Calculated properties

* Zn5CdB2P2O14 (space group P1): PBEsol average electron effective mass 0.44 m_0
* Al3Ga5As7Sb (space group Pm, No. 6): r2SCAN average electron effective mass 0.07 m_0
* NaLi2Sc6Nb3N12 (space group Fmm2, No. 42): r²SCAN+D3(BJ) average electron effective mass 0.53 m_0
* LaTlSeTe (space group R3m, No. 160): HSE06 average electron effective mass 0.77 m_0
* Al6N5As (space group P31m, No. 157): PBEsol average electron effective mass 0.26 m_0
* HgI2 (space group I41/amd): HISS average electron effective mass 0.26 m_0; vs experimental value: HgI2 (phase not stated): electron mass = 0.39 m_e (along c, polaron mass, at 5 K or lower, cyclotron resonance)
* CsAgSnCl6 (space group P312, No. 149): HSEsol average electron effective mass 1.04 m_0
* InGaSe2 (space group Pmma, No. 51), two-dimensional structure, 1 layer: r²SCAN+D4 average electron effective mass 0.18 m_0
* Zr2S3Se (space group C2/m, No. 12): rVV10 average electron effective mass 0.47 m_0
* Mg6S5Se (space group R3, No. 146): r2SCAN average electron effective mass 0.27 m_0
* InGaSSe (space group Cm, No. 8), two-dimensional structure, 1 layer: r²SCAN+D3(BJ) average electron effective mass 0.31 m_0
* HgHI (space group P1), sheet, 1 layer: PBEsol+D3(BJ) average electron effective mass 0.29 m_0
* PbGeI4 (space group C2/m, No. 12), two-dimensional structure, 4 layers: rVV10 average electron effective mass 0.23 m_0
* Cs4Sb2O5 (space group Cm, No. 8): PBEsol (remark: doubtful) average electron effective mass 1.21 m_0
* CuGa2AsSe2 (space group Cmc2_1, No. 36): vdW-DF (remark: doubtful: the gap is so narrow that the bands may be inverted) average electron effective mass 0.07 m_0
* Ba3CaTe2Se2 (space group Cmmm): PBEsol (remark: doubtful) average electron effective mass 0.36 m_0
* NaAgTeI6 (space group R3, No. 146): LDA average electron effective mass 1.43 m_0
* BiSeI (space group P2_1/m, No. 11), two-dimensional structure, 2 layers: rVV10 average electron effective mass 0.19 m_0
* Y2Ga4ScAlN8 (space group Amm2): r2SCAN average electron effective mass 0.24 m_0
* kermesite (Sb2OS2): BLYP+D3 average electron effective mass 0.42 m_0
* AlVO4 (space group C2/m, No. 12): PBEsol (remark: doubtful) average electron effective mass 2.12 m_0
* SbVO4 (space group I41/a): LDA average electron effective mass 0.83 m_0
* CuAuB2S4 (space group P1, No. 1): r2SCAN (remark: doubtful) average electron effective mass 0.74 m_0
* Ba4PBiO (space group I4mm): HSE06 average electron effective mass 0.26 m_0
* PdP2S6 (space group C2, No. 5), two-dimensional structure, 1 layer: rVV10 average electron effective mass 0.85 m_0
* MoPt2Se2S3Te (space group P1, No. 1): r²SCAN+rVV10 (remark: doubtful) average electron effective mass 1.29 m_0
* MgCd3Sn2O8 (space group Pm, No. 6): r2SCAN average electron effective mass 0.22 m_0
* Zn4SSeTe2 (space group I-42m, No. 121): LDA average electron effective mass 0.10 m_0
* MgCd2ZnTe4 (space group Cm): PBEsol average electron effective mass 0.09 m_0
* In3AlP2Sb2 (space group Cmm2, No. 35): mBJ average electron effective mass 0.10 m_0
* Na2Sb2Se3S (space group Pm, No. 6): LAK average electron effective mass 0.25 m_0
* AgTl2CrCl6 (space group C2/m): r2SCAN (remark: doubtful) average electron effective mass 0.78 m_0